First-principles data

r²SCAN+rVV10 gives the V3B4 (001)/AlInP2 (100) [zincblende (110)] interface a shortest distance across the interface of 2.15 Å and a dipole-induced potential shift at the interface of -0.559 eV.
r²SCAN+rVV10 with HSE06 band edges predicts that P63mc MgTe(10-10) on P-3m1 SrMg2Bi2(10-11) has a hole barrier from MgTe into SrMg2Bi2 of -1.69 eV and an electron barrier from SrMg2Bi2 into MgTe of 0.856 eV.
r²SCAN+rVV10 with HSE06 band edges gives Mo3Ge (110)/ScAlO3 (100) (remark: this method failed a lab check: a barrier's change between two metals on one substrate) an n-SBH of 2.32 eV and a p-SBH of 4.21 eV.
r²SCAN+rVV10 with HSE06 band edges gives Immm Rb2PtS2(001) on R-3c Al2O3(11-23), fit 2 a hole barrier from Rb2PtS2 into Al2O3 of 2.07 eV and an electron barrier from Al2O3 into Rb2PtS2 of -3.72 eV.